Calculated properties

Na3SbS4 in I-43m, (001) surface, 10.7 Å film by HSE06@PBE → calculated Eg (direct) 3.161 eV
HfPN₃ in Amm2, #38 by r2SCAN → cell parameter a 2.962 Å, b 5.475 Å, unit cell dimension c 8.720 Å
Ti₂Ni₂Cu₂Al₉ intermetallic in P3m1, #156, substitutional Co on the Ni site (next to 8 Al and 3 Ti), 16.7% Co-doped by PBEsol → N(E) within ~0.4 eV of EF 0.466 states/eV per atom
CsYAg₈ intermetallic in C2/m, #12, (010) surface plane, 9.4 Å thick film by LDA → N(E) within ~0.2 eV of EF 0.467 states/eV per atom